DFT results

When a free-standing (101) slab of tetragonal (P42/nmc) HfO2 with 6 cation layers (indexed on a 3.6 × 3.6 × 5.2 Å cell, bare, doped with 1 Ba for Hf and 1 O vacancy per 45 Å² cell, dopants in the second cation layer) is calculated with r2SCAN+rVV10 (remark: not checked against measurements; the doped film is only metastable), the solution energy (taking up rock-salt BaO and giving off monoclinic HfO2) is 0.134 eV per Ba and the vacuum-level step change ΔΔE_vac (doped minus undoped, dopant side minus opposite side) is -0.59 eV.